Calculated properties

According to PBEsol+D3(BJ)-ATM+SOC, orthorhombic AsGa4P2Sb (Pmm2) has a harmonic average of the effective mass of holes over crystal directions of 0.117 mₑ. According to r2SCAN+rVV10, triclinic Al2As2Ga2PSb (P1) has a harmonic average of the effective mass of holes over crystal directions of 0.211 mₑ. At the r2SCAN level, triclinic AlGa3S2Te4 (P1) shows a harmonic average of the effective mass of holes over crystal directions of 0.487 mₑ, a frequency of the highest optical mode at Γ in the computed cell of 466.1 cm-1 and an alloy formation enthalpy from the Imm2 parent compounds Ga2STe2 and Al2STe2 of 1.667 meV/atom. According to PBEsol, trigonal CsInO8W2 (P-3m1) (remark: doubtful) has a harmonic average of the effective mass of holes over crystal directions of 3.223 mₑ. According to r2SCAN+rVV10, rhombohedral AsS3Sn (R-3) has a harmonic average of the effective mass of holes over crystal directions of 0.688 mₑ and a frequency of the highest optical mode at Γ in the computed cell of 400.4 cm-1. At the r2SCAN level, monoclinic Al4Ca2S7Se (Pm) shows a harmonic average of the effective mass of holes over crystal directions of 0.761 mₑ, a frequency of the highest optical mode at Γ in the computed cell of 519.0 cm-1 and an alloy formation enthalpy from the Cccm parent compounds CaAl2Se4 and CaAl2S4 of 4.669 meV/atom. According to r2SCAN, rhombohedral HgK4Sb2 (R-3m) (remark: doubtful) has a harmonic average of the effective mass of holes over crystal directions of 1.586 mₑ. At the WC level, tetragonal N2OZr2 (I4/mmm) (remark: doubtful) shows a harmonic average of the effective mass of holes over crystal directions of 0.724 mₑ. At the HLE17 level, monoclinic O5SnW (Cm) (remark: doubtful) shows a harmonic average of the effective mass of holes over crystal directions of 3.948 mₑ. According to LDA, BaAg2SiSTe3 (Cm) has a harmonic average of the effective mass of holes over crystal directions of 0.325 mₑ. At the rVV10 level, hexagonal AsCa3Na3Sb2 (P-62m) shows a harmonic average of the effective mass of holes over crystal directions of 0.258 mₑ, a shear modulus (VRH average) of 24.51 GPa, a Hill-averaged Young's modulus of 59.50 GPa, an elastic stiffness coefficient c11 of 64.64 GPa and an elastic stiffness coefficient c12 of 18.29 GPa. According to r2SCAN+D3(BJ), monoclinic ordered GaI1.5Br0.5 (C2) (remark: doubtful: it relaxed to a cell whose proportions differ from the given one's by over 8%) has a harmonic average of the effective mass of holes over crystal directions of 0.925 mₑ, a shear modulus (VRH average) of 5.15 GPa, a Hill-averaged Young's modulus of 12.96 GPa, a frequency of the highest optical mode at Γ in the computed cell of 298.9 cm-1, an alloy formation enthalpy from the C2/m parent compounds GaI2 and GaBr2 of 6.864 meV/atom and a VRH Poisson's ratio of 0.259. At the r2SCAN level, K2Ag2ZrS4 (C222) shows a harmonic average of the effective mass of holes over crystal directions of 0.856 mₑ. At the r2SCAN level, rhombohedral ordered Mg0.8Zn0.2O (R-3m) shows a harmonic average of the effective mass of holes over crystal directions of 1.246 mₑ. At the r2SCAN level, KCd2InSe2S2 (Fmm2) shows a harmonic average of the effective mass of holes over crystal directions of 0.548 mₑ. At the r2SCAN level, CsRbK2Zn2O4 (Amm2) (remark: doubtful) shows a harmonic average of the effective mass of holes over crystal directions of 1.662 mₑ. According to TASK, orthorhombic BeS3Zn2 (Imm2) has a harmonic average of the effective mass of holes over crystal directions of 0.517 mₑ. At the PBEsol level, monoclinic Mg2Nb2O7 (C2/m) shows a harmonic average of the effective mass of holes over crystal directions of 1.539 mₑ, a shear modulus (VRH average) of 33.12 GPa, a Hill-averaged Young's modulus of 90.10 GPa, a VRH Poisson's ratio of 0.360 and a longitudinal sound velocity vl (polycrystalline) of 6.248 km s⁻¹. At the HSE12 level, tetragonal AlLiSe4Si (I-4) (remark: doubtful) shows a harmonic average of the effective mass of holes over crystal directions of 0.590 mₑ. According to AM05, rhombohedral Ca2Se5Zn3 (R3m) has a harmonic average of the effective mass of holes over crystal directions of 0.410 mₑ. At the r2SCAN+SOC level, HgMgC4N4S4 (I-4) shows a harmonic average of the effective mass of holes over crystal directions of 3.149 mₑ. According to r2SCAN+D3(BJ)-ATM, Ba3SrTa2Se9 (P-3m1) has a harmonic average of the effective mass of holes over crystal directions of 0.607 mₑ. According to mBEEF, rhombohedral CsI6KLaRb (R3) has a harmonic average of the effective mass of holes over crystal directions of 6.033 mₑ and an alloy formation enthalpy from the R3 parent compounds CsRb2LaI6 and CsK2LaI6 of -1.523 meV/atom. At the PBEsol level, BaBi2O6 (P-31m) (remark: doubtful) shows a harmonic average of the effective mass of holes over crystal directions of 3.990 mₑ. According to PBEsol, rhombohedral BiI6In2Rb (R3) has a harmonic average of the effective mass of holes over crystal directions of 0.603 mₑ, an elastic stiffness coefficient c11 of 10.84 GPa, an elastic stiffness coefficient c12 of 10.54 GPa, an elastic stiffness coefficient c13 of 10.64 GPa and an elastic stiffness coefficient c33 of 15.42 GPa. According to rVV10, trigonal Mo2Se8Zr (P-3m1) (remark: doubtful: the gap is so narrow that the bands may be inverted) has a harmonic average of the effective mass of holes over crystal directions of 0.462 mₑ. At the LDA level, rhombohedral CsKNb2O6 (R3m) shows a harmonic average of the effective mass of holes over crystal directions of 1.926 mₑ. According to mBEEF, rhombohedral AsPS6Sr2 (R3) has a harmonic average of the effective mass of holes over crystal directions of 1.438 mₑ. At the TASK level, Li2BaSe2 (P-3m1) shows a harmonic average of the effective mass of holes over crystal directions of 0.703 mₑ. At the PBEsol level, orthorhombic Br4FrRb3 (Cmmm) (remark: doubtful) shows a harmonic average of the effective mass of holes over crystal directions of 1.486 mₑ. According to PBEsol, monoclinic CuGaSSe (Cc) has a harmonic average of the effective mass of holes over crystal directions of 0.228 mₑ, a shear modulus (VRH average) of 34.37 GPa, a Hill-averaged Young's modulus of 90.02 GPa, a frequency of the highest optical mode at Γ in the computed cell of 336.8 cm-1, an alloy formation enthalpy from the I-42d parent compounds CuGaSe2 and CuGaS2 of 4.049 meV/atom and a VRH Poisson's ratio of 0.310. According to r2SCAN, tetragonal In2OTe2 (I4_1md) (remark: doubtful) has a harmonic average of the effective mass of holes over crystal directions of 0.256 mₑ.